Within AM05+SOC, SnGe5C2 (space group R3m) (+1.5% biaxial strain in the (0001) plane) is found to have a theoretical VBM–CBM gap of 0.00 eV.